Computed values

Task: estimate the optPBE-vdW result for the (010) surface of La2NiTiO6 [P21/c] (11.1 Å film) (remark: doubtful).
Answer: ionisation energy 5.2 eV

Task: estimate the rVV10 result for a sheet of Sb4STe5 [Cm] (1 layer) (remark: doubtful).
Answer: ionisation energy 5.2 eV